Calculations on B2 Ce1 Rh3(10$\bar{1}$2) (space group P6/mmm) with DFT-r2SCAN yield a work function Φ of 3.65 eV.
Calculations on Pd4 Y3(41$\bar{5}$0) (space group R$\bar{3}$) with DFT-r2SCAN yield a work function Φ of 3.35 eV.
With DFT-r2SCAN, we obtain for Ni3 Sm1 Zn9(001) (space group C2/m) (spin polarisation off) a work function Φ of 4.12 eV.
Calculations on Ge2 Mg1 Y2(130) (space group Cmmm) with DFT-r2SCAN yield a work function Φ of 3.90 eV.
Calculations on orthorhombic Cr$_{2}$B(013) with DFT-r2SCAN yield a work function Φ of 4.66 eV. Measurements on Cr2B (Fddd) find a work function of 2.46 eV (extrapolated to 0 K from linear high-temperature dependence).
Calculations on the (001) surface of Mn2Ni5Ge (space group P4/mmm) with DFT-r2SCAN yield a work function Φ of 4.08 eV.
Calculations on N2 Ta1 Zr3(011) (space group Cmcm) with DFT-r2SCAN yield a work function Φ of 3.92 eV.
Calculations on Au1 Ge1 Te1(100) (space group P2$_{1}$3) with r2SCAN+rVV10 yield a work function Φ of 4.72 eV.
With DFT-r2SCAN, we obtain for Ac1 Ge3 Ti1(10$\bar{1}$0) (space group P6$_{3}$/mmc) a work function Φ of 3.78 eV.
With DFT-r2SCAN, we obtain for Ca8 Mn3 N8(010) (space group C2/m) a work function Φ of 2.81 eV.
With DFT-r2SCAN, we obtain for C2 Zr3(001) (space group Fddd) a work function Φ of 3.01 eV.
With r2SCAN+rVV10, we obtain for Cu3 Mg2 Rh1(21$\bar{3}$1) (space group R$\bar{3}$m) a work function Φ of 4.02 eV.
With RPBE, we obtain for B1 Pd6(001) (space group C2/c) a work function Φ of 4.83 eV.
With DFT-PBEsol, we obtain for Ba1 Rh2 Sn2(105) (space group I4/mmm) a work function Φ of 3.37 eV.
With DFT-r2SCAN, we obtain for Au5 Ba8(20$\bar{1}$) (space group C2/m) a work function Φ of 2.68 eV.
With DFT-r2SCAN, we obtain for Pd1 Tl2(101) (space group I4/mcm) a work function Φ of 3.90 eV.
With DFT-r2SCAN, we obtain for the (001) surface of CaNi2Al (space group Pmma) (no spin) a work function Φ of 3.35 eV.
Calculations on Ge1 Pt1 Sc1(101) (space group Pnma) with DFT-r2SCAN yield a work function Φ of 3.68 eV.
With DFT-r2SCAN, we obtain for the (001) surface of eta-Mn3N2 (space group I4/mmm) a work function Φ of 3.42 eV.
With DFT-r2SCAN, we obtain for Al1 Hf1 Mo1(121) (space group Imma) a work function Φ of 4.13 eV.
With DFT-r2SCAN, we obtain for Ga1 Ho5 Tl2(411) (space group I4/mcm) a work function Φ of 3.47 eV.
With DFT-r2SCAN, we obtain for Ba4 Nb14 O23(100) (space group Cmmm) a work function Φ of 2.09 eV.
With DFT-r2SCAN, we obtain for Si1 Th1(001) (space group Pnma) a work function Φ of 3.10 eV.
Calculations on Ge1 Ir2 Sm2(112) (space group Immm) with DFT-r2SCAN yield a work function Φ of 3.41 eV.
Calculations on N1 Th1 Y2(010) (space group Immm) with r2SCAN+rVV10 yield a work function Φ of 2.93 eV.
Calculations on Al2 O1 Ti3(520) (space group P4$_{1}$32) with DFT-r2SCAN yield a work function Φ of 3.87 eV.
With DFT-r2SCAN, we obtain for Mn1 Ru3 Ti4(118) (space group P4/mmm) a work function Φ of 3.72 eV.
With DFT-r2SCAN, we obtain for the (2-30) surface of Hf11N12 (space group P-1) a work function Φ of 2.07 eV.
With DFT-r2SCAN, we obtain for Co1 Pd8(110) (space group I4/mmm) a work function Φ of 4.96 eV.
With DFT-r2SCAN, we obtain for the (01-15) surface of Ta4Os (space group R-3m) a work function Φ of 4.75 eV.
With DFT-r2SCAN, we obtain for Sb1 Zr1(110) (space group P2$_{1}$3) a work function Φ of 4.49 eV.
With DFT-r2SCAN, we obtain for Al3 Li1 Ni4(110) (space group P4/mmm) (spin polarisation off) a work function Φ of 4.47 eV.